We ran r2SCAN on BaZnTi2O6 (C2/c) and found that its closest Ti–O contact distance is 1.78 Å, its closest Zn–O contact distance is 1.92 Å and its closest Ba–O contact distance is 2.66 Å.
When NiGaTe (R-3m) is calculated with r2SCAN+rVV10, the closest Ni–Ga contact distance is 2.41 Å and the closest Ni–Te contact distance is 2.53 Å.
We ran r2SCAN on Sr2SiS4 (Pnma) and found that its closest Si–S contact distance is 2.10 Å and its closest Sr–S contact distance is 2.94 Å.
When silicon (Si) (C2/m) is calculated with r2SCAN, the Si–Si nearest-neighbor distance is 2.32 Å.
We ran r2SCAN+rVV10 on Na2YCl5 (Cmcm) and found that its closest Y–Cl contact distance is 2.56 Å and its closest Na–Cl contact distance is 2.72 Å.
We ran r2SCAN+U on copper cobaltite (CuCo2O4) (I41/amd) and found that its closest Co–O contact distance is 1.90 Å and its closest Cu–O contact distance is 1.93 Å.
We ran r2SCAN on LaPt2Al3 (P6/mmm) and found that its closest Pt–Al contact distance is 2.64 Å and its closest La–Pt contact distance is 3.20 Å.
When Sm(IO3)3·2H2O (P-1) is calculated with r2SCAN+rVV10, the closest H–O contact distance is 0.97 Å, the closest I–O contact distance is 1.80 Å and the closest Sm–O contact distance is 2.38 Å.
We ran r2SCAN on Ni8Si2As (Immm) and found that its closest Ni–Si contact distance is 2.31 Å and its closest Ni–As contact distance is 2.42 Å.
When BaNdCuO2(BO3) (P4bm) is calculated with r2SCAN+U, the closest B–O contact distance is 1.38 Å, the closest Cu–O contact distance is 1.94 Å, the closest Nd–O contact distance is 2.48 Å and the closest Ba–O contact distance is 2.80 Å.
When Ti4GaC2 (Cmcm) is calculated with r2SCAN, the closest Ti–C contact distance is 2.10 Å and the closest Ti–Ga contact distance is 2.58 Å.
We ran r2SCAN on Sc4Pt2Zn (R-3m) and found that its closest Sc–Pt contact distance is 2.77 Å and its closest Sc–Zn contact distance is 2.86 Å.